Simulation summary

We ran PBEsol+U on HfFeF₆ (#71) and found that its strongest IR peak position is 480 cm⁻¹, its integrated intensity of the strongest infrared absorption band is 700 km/mol, its sum of IR intensities is 2742 km/mol and its highest polar LO phonon frequency is 613 cm⁻¹. We ran DFT-r2SCAN on Cs₂LiCoC₆N₆ (#225) and found that its strongest IR peak position is 320 cm⁻¹, its integrated intensity of the strongest infrared absorption band is 954 km/mol, its sum of IR intensities is 2315 km/mol and its highest polar LO phonon frequency is 2193 cm⁻¹. When YAgC₂O₆ (#15) is calculated with DFT-r2SCAN, the strongest IR peak position is 1360 cm⁻¹, the integrated intensity of the strongest infrared absorption band is 2820 km/mol, the sum of IR intensities is 8215 km/mol and the highest polar LO phonon frequency is 1631 cm⁻¹. We ran r²SCAN+rVV10 and r²SCAN on CaLaAsS (R3m) and found that its strongest IR peak position is 181 cm⁻¹, its integrated intensity of the strongest infrared absorption band is 1081 km/mol, its sum of IR intensities is 2053 km/mol and its highest polar LO phonon frequency is 281 cm⁻¹. We ran DFT-r2SCAN on β-K₂CO₃ (#15) and found that its strongest IR peak position is 1406 cm⁻¹, its integrated intensity of the strongest infrared absorption band is 1296 km/mol, its sum of IR intensities is 3132 km/mol and its highest polar LO phonon frequency is 1513 cm⁻¹. We ran r²SCAN+rVV10 and r²SCAN on C5H11KO8S (P21) and found that its strongest IR peak position is 3387 cm⁻¹, its integrated intensity of the strongest infrared absorption band is 1621 km/mol, its sum of IR intensities is 11666 km/mol and its highest polar LO phonon frequency is 3630 cm⁻¹. When WMo2S6 (P3m1) is calculated with r²SCAN+rVV10 and r²SCAN, the strongest IR peak position is 384 cm⁻¹, the integrated intensity of the strongest infrared absorption band is 38.8 km/mol, the sum of IR intensities is 93.5 km/mol and the highest polar LO phonon frequency is 473 cm⁻¹. When Ba2CaUO6 (P21/c) is calculated with DFT-r2SCAN, the strongest IR peak position is 517 cm⁻¹, the integrated intensity of the strongest infrared absorption band is 1441 km/mol, the sum of IR intensities is 7923 km/mol and the highest polar LO phonon frequency is 659 cm⁻¹.